Computed values

isolated W adatom on W(100) by PBEsol (remark: the same calculation in r2SCAN+rVV10 missed its lab check on barriers; probably depends on the cell's size) → E_d (hopping, easiest direction) 1.920 eV, energy barrier for the exchange mechanism with a surface atom 2.009 eV
single Cu adatom on a single pseudomorphic layer of Ir on Ru(0001) by r2SCAN+rVV10 (remark: not checked against measurements; the added element's arrangement is assumed) → E_d (hopping, easiest direction) 0.135 eV
individual Rh atom on an uncovered RuAl(110) substrate by rev-vdW-DF2 (remark: the same calculation in r2SCAN+rVV10 missed its lab check on barriers) → E_d (hopping, easiest direction) 0.480 eV
Cu adatom (single) on Cu(111), top layer Cu_3Si in composition by PBEsol (remark: not checked against measurements; the added element's arrangement is assumed) → E_d (hopping, easiest direction) 0.227 eV